Calculated properties

orthorhombic Ga3AsSb2 (Imm2) | PBE | mean atomic volume 27.9 Å³ per atom